1. Zn3SO2(110) surface (Cmc21), film thickness 5.1 Å: AM05 ionization potential 6.17 eV
2. Ta2SrBaO6 (P4/mmm), neutral Ta-site vacancy, 30 atoms per supercell: r2SCAN meta-GGA density of states within about 0.4 eV of the Fermi energy 0.105 states/eV per atom
3. AgCd (P4/mmm): SCAN density of states within about 0.4 eV of the Fermi energy 0.250 states/eV per atom
4. cubic ZrN(110) surface, film thickness 9.6 Å: DFT-LDA density of states within about 0.2 eV of the Fermi energy 0.354 states/eV per atom
5. FeNi (R-3m): DFT-LDA net magnetic moment μ 1.57 μB/atom [lab value: Fe0.5Ni0.5 (alloy, Fm-3m): saturation moment per atom 1.56 μB (single crystal, 300 K, disordered, volume magnetization)]
6. defect chalcopyrite Ga2ZnS4, neutral S-site vacancy, 35 atoms per supercell: r2SCAN meta-GGA average nearest-neighbor outward relaxation at the defect site -0.114 angstrom, maximum atomic displacement in the host lattice 0.526 angstrom
7. Nb5Hf3C7N (Amm2): r2SCAN meta-GGA E_f -1.00 eV atom⁻¹
8. ZrSSe (P3m1), free-standing 2D crystal, thickness of 4 layers: PET-OMAD-S+D3(BJ) (machine-learned potential) cleaving energy 0.75 J m-2
9. Mo3Nb2(110) surface (I4/mmm), film thickness 6.7 Å: r2SCAN meta-GGA mean distance to the closest neighbouring atom 2.691 angstrom, z_max − z_min of the slab's atomic positions 4.556 angstrom, minimum interatomic distance 2.643 angstrom
10. L11 CuPt, neutral Pt-site vacancy, 32-atom simulation cell, Pt-rich chemical potentials: optB88-vdW (remark: doubtful: it includes the strain energy of another functional's geometry) defect formation enthalpy ΔH_f 1.69 eV
11. Bi2S3 (R-3m), sheet, 2 layers: rev-vdW-DF2 ionization potential 6.22 eV
12. ordered In0.5Al0.5As (P-3m1), As-site Sn, 5.56% Sn doping: r2SCAN meta-GGA cell parameter a 3.877 angstrom, cell parameter along the c axis 6.473 angstrom, average of the 6 shortest interatomic distances from the doping site 2.982 angstrom, relative variation of the volume per atom 1.688 %